First-principles data

According to DFT-r2SCAN, B1 In1 Pt4 in C2/c, no. 15 has an interband ε2 (0.5 eV) of 86, an interband ε2 (0.75 eV) of 41, an interband ε2 (1 eV) of 26, an interband ε2 (1.25 eV) of 23, an interband ε2 (1.5 eV) of 19 and an interband ε2 (2 eV) of 15.

At the DFT-r2SCAN level, In2 Sn2 Y1 in Cmcm, no. 63 shows an interband ε2 (3 eV) of 12 and an interband ε2 (5 eV) of 4.4.

According to DFT-r2SCAN, Al1 Cu1 Pt2 in P4/mmm, no. 123 has an interband ε2 (3 eV) of 13 and an interband ε2 (5 eV) of 5.7.

At the DFT-r2SCAN level, Fe2 Ir1 Rh1 in P4/mmm, no. 123 shows an interband ε2 (3 eV) of 27 and an interband ε2 (5 eV) of 6.4.

At the DFT-r2SCAN level, Cu2 Ga2 Zn7 in C2/m, no. 12 shows an interband ε2 (0.5 eV) of 148, an interband ε2 (0.75 eV) of 111, an interband ε2 (1 eV) of 69, an interband ε2 (1.25 eV) of 49, an interband ε2 (1.5 eV) of 39 and an interband ε2 (2 eV) of 33.

At the DFT-r2SCAN level, Ag4 In8 Sr1 in I4/mmm, no. 139 shows an interband ε2 (0.5 eV) of 104, an interband ε2 (0.75 eV) of 95, an interband ε2 (1 eV) of 86, an interband ε2 (1.25 eV) of 56, an interband ε2 (1.5 eV) of 37 and an interband ε2 (2 eV) of 23.

At the DFT-r2SCAN level, In1 Ni5 Y12 in Immm, no. 71 shows an interband ε2 (0.5 eV) of 58, an interband ε2 (0.75 eV) of 42, an interband ε2 (1 eV) of 38, an interband ε2 (1.25 eV) of 30, an interband ε2 (1.5 eV) of 26 and an interband ε2 (2 eV) of 17.

At the DFT-r2SCAN level, La2MgPd3Si4 in P-4m2 shows an interband ε2 (3 eV) of 10 and an interband ε2 (5 eV) of 7.3.

At the DFT-r2SCAN level, cubic Laves phase CuBe2 shows an interband ε2 (3 eV) of 16 and an interband ε2 (5 eV) of 9.0.

At the DFT-r2SCAN level, Ir5Ga6 in Immm shows an interband ε2 (0.5 eV) of 60, an interband ε2 (0.75 eV) of 32, an interband ε2 (1 eV) of 16, an interband ε2 (1.25 eV) of 15, an interband ε2 (1.5 eV) of 20 and an interband ε2 (2 eV) of 24.

At the DFT-r2SCAN level, In3 Pt4 Sr2 Zn1 in P-4m2, no. 115 shows an interband ε2 (0.5 eV) of 66, an interband ε2 (0.75 eV) of 49, an interband ε2 (1 eV) of 33, an interband ε2 (1.25 eV) of 23, an interband ε2 (1.5 eV) of 20 and an interband ε2 (2 eV) of 13.

According to r2SCAN+rVV10, Cu1 Ga1 Hg2 Se4 in I-4, no. 82 has an interband ε2 (0.5 eV) of 3.7, an interband ε2 (0.75 eV) of 3.4, an interband ε2 (1 eV) of 3.3, an interband ε2 (1.25 eV) of 3.4, an interband ε2 (1.5 eV) of 4.1 and an interband ε2 (2 eV) of 8.7.

According to DFT-r2SCAN, Al1 Li1 Pd1 Sc1 in F-43m, no. 216 has an interband ε2 (3 eV) of 9.1 and an interband ε2 (5 eV) of 7.8.

At the DFT-r2SCAN level, Sc2Ir2Ga3Ge in Cm shows an interband ε2 (3 eV) of 14 and an interband ε2 (5 eV) of 9.8.

At the r2SCAN+rVV10 level, As2 Sb1 Te1 Y4 in P2/m, no. 10 shows an interband ε2 (3 eV) of 10 and an interband ε2 (5 eV) of 9.7.

According to DFT-r2SCAN, ordered Hf0.75Zr0.25As in P3m1, no. 156 has an interband ε2 (0.5 eV) of 49, an interband ε2 (0.75 eV) of 40, an interband ε2 (1 eV) of 34, an interband ε2 (1.25 eV) of 32, an interband ε2 (1.5 eV) of 29 and an interband ε2 (2 eV) of 17.

According to DFT-r2SCAN, MoIrP in Pnma has an interband ε2 (3 eV) of 20 and an interband ε2 (5 eV) of 13.

According to r2SCAN+rVV10, Ag1 La2 Sb4 in P-4m2, no. 115 has an interband ε2 (3 eV) of 13 and an interband ε2 (5 eV) of 8.0.

According to DFT-r2SCAN, Cu1 Hf1 Zr4 in P4/mmm, no. 123 has an interband ε2 (3 eV) of 13 and an interband ε2 (5 eV) of 8.3.

At the DFT-r2SCAN level, Ge3 Nb5 in I4/mcm, no. 140 shows an interband ε2 (3 eV) of 17 and an interband ε2 (5 eV) of 12.

At the DFT-r2SCAN level, Al1 Cu4 Hf2 Zn1 in P-3m1, no. 164 shows an interband ε2 (0.5 eV) of 43, an interband ε2 (0.75 eV) of 31, an interband ε2 (1 eV) of 28, an interband ε2 (1.25 eV) of 22, an interband ε2 (1.5 eV) of 20 and an interband ε2 (2 eV) of 17.

At the DFT-r2SCAN level, Cu2 Zn7 in P-31m, no. 162 shows an interband ε2 (3 eV) of 7.1 and an interband ε2 (5 eV) of 4.5.

According to DFT-r2SCAN, Cu2 Mo1 Pd9 in P4/mmm, no. 123 has an interband ε2 (3 eV) of 14 and an interband ε2 (5 eV) of 5.4.

According to r2SCAN+rVV10, C in P6_3/mmc, no. 194 has an interband ε2 (0.5 eV) of 15, an interband ε2 (0.75 eV) of 14, an interband ε2 (1 eV) of 9.2, an interband ε2 (1.25 eV) of 7.5, an interband ε2 (1.5 eV) of 6.7 and an interband ε2 (2 eV) of 5.6.

At the DFT-r2SCAN level, B10 La2 Ni1 in Pbam, no. 55 shows an interband ε2 (3 eV) of 8.4 and an interband ε2 (5 eV) of 8.3.

At the DFT-r2SCAN level, Ir1 Rh5 in Cmmm, no. 65 shows an interband ε2 (3 eV) of 16 and an interband ε2 (5 eV) of 3.9.

At the DFT-r2SCAN level, Zr6Sn2C in Fm-3m shows an interband ε2 (3 eV) of 19 and an interband ε2 (5 eV) of 12.

According to DFT-r2SCAN, Cr1 Ga2 Mn1 Pd4 in P4/mmm, no. 123 has an interband ε2 (0.5 eV) of 46, an interband ε2 (0.75 eV) of 38, an interband ε2 (1 eV) of 32, an interband ε2 (1.25 eV) of 31, an interband ε2 (1.5 eV) of 25 and an interband ε2 (2 eV) of 23.

At the DFT-r2SCAN level, Rh3 W2 Zn1 in P4/mmm, no. 123 shows an interband ε2 (0.5 eV) of 42, an interband ε2 (0.75 eV) of 34, an interband ε2 (1 eV) of 27, an interband ε2 (1.25 eV) of 31, an interband ε2 (1.5 eV) of 32 and an interband ε2 (2 eV) of 31.

According to DFT-r2SCAN, P1 Ti1 V1 in Pnma, no. 62 has an interband ε2 (3 eV) of 17 and an interband ε2 (5 eV) of 8.5.

According to DFT-r2SCAN, Cu1 Pt1 Si1 in Pnma, no. 62 has an interband ε2 (0.5 eV) of 51, an interband ε2 (0.75 eV) of 41, an interband ε2 (1 eV) of 32, an interband ε2 (1.25 eV) of 22, an interband ε2 (1.5 eV) of 20 and an interband ε2 (2 eV) of 17.

According to DFT-r2SCAN, In1 Ir1 Pd1 Zn1 in F-43m, no. 216 has an interband ε2 (0.5 eV) of 42, an interband ε2 (0.75 eV) of 30, an interband ε2 (1 eV) of 18, an interband ε2 (1.25 eV) of 15, an interband ε2 (1.5 eV) of 14 and an interband ε2 (2 eV) of 15.